DFT results

r²SCAN + Landauer transport gives C at the symmetric (10-11)[1-210] tilt GB in Ru (hcp) (interstitial site, solute coverage 2.53 atoms/nm²) (remark: this method missed its lab check on pure metals' clean boundaries; may not be converged) a ΔγGB (specific resistance change from the clean GB) of 0.176 fΩ m², an area-specific resistance of 0.460 fΩ m², a mean electron reflection probability of 42.8 % and a Landauer conductance per unit area of 0.9292 ×10¹⁵ S/m².

LAK + Landauer transport predicts that sulfur occupying aluminum sites at a Σ7 (321)/[-111] symmetrical tilt boundary in NiAl with the CsCl structure (1.09 at/nm² of solute) (remark: the same calculation in r2SCAN missed its lab check on pure metals' clean boundaries; may not be converged) has a ΔγGB (specific resistance change from the clean GB) of -0.037 fΩ m², an area-specific resistance of 0.753 fΩ m², a mean electron reflection probability of 44.0 % and a Landauer conductance per unit area of 0.5838 ×10¹⁵ S/m².

r²SCAN + Landauer transport gives Sc at the Σ5 (210)[001] symmetric tilt grain boundary in fcc Ir (substituting for Ir, 3.03 solute atoms per nm²) (remark: this method missed its lab check on pure metals' clean boundaries; may not be converged) a ΔγGB (specific resistance change from the clean GB) of 0.175 fΩ m², an area-specific resistance of 0.630 fΩ m², a mean electron reflection probability of 56.4 % and a Landauer conductance per unit area of 0.8939 ×10¹⁵ S/m².

r²SCAN + Landauer transport gives N at the Σ9 symmetric tilt GB in bcc Mo with boundary plane (114) and tilt axis [1-10] (interstitial site, solute coverage 4.75 atoms/nm²) (remark: this method missed its lab check on pure metals' clean boundaries) a ΔγGB (specific resistance change from the clean GB) of 0.225 fΩ m², an area-specific resistance of 1.12 fΩ m², a mean electron reflection probability of 57.8 % and a Landauer conductance per unit area of 0.5183 ×10¹⁵ S/m².

LDA + Landauer transport predicts that Mo at the Σ9 (221)[1-10] symmetric tilt grain boundary in fcc Cu (occupying Cu lattice sites, 2.61 solutes per nm²) (remark: the same calculation in r2SCAN missed its lab check on pure metals' clean boundaries; what a magnetic solute adds depends strongly on the functional; the functionals differ on the solute's moment; may not be converged; its magnetic state is unsure) has a ΔγGB (specific resistance change from the clean GB) of 0.76 fΩ m², an area-specific resistance of 1.00 fΩ m², a mean electron reflection probability of 53.4 % and a Landauer conductance per unit area of 0.5322 ×10¹⁵ S/m².

LAK + Landauer transport gives Mg substituting for Al at the Σ3 (112)[1-10] symmetric tilt grain boundary in CsCl-type RuAl (4.59 solute atoms per nm²) (remark: the same calculation in r2SCAN missed its lab check on pure metals' clean boundaries; may not be converged) a ΔγGB (specific resistance change from the clean GB) of 0.114 fΩ m², an area-specific resistance of 0.811 fΩ m², a mean electron reflection probability of 52.5 % and a Landauer conductance per unit area of 0.6476 ×10¹⁵ S/m².

r²SCAN + Landauer transport predicts that Sn at the Σ5 [001] symmetric tilt grain boundary with (210) boundary plane in fcc Rh (occupying Rh lattice sites, 6.19 solutes per nm²) (remark: this method missed its lab check on pure metals' clean boundaries; may not be converged) has a ΔγGB (specific resistance change from the clean GB) of 0.322 fΩ m², an area-specific resistance of 0.631 fΩ m², a mean electron reflection probability of 59.8 % and a Landauer conductance per unit area of 0.9477 ×10¹⁵ S/m².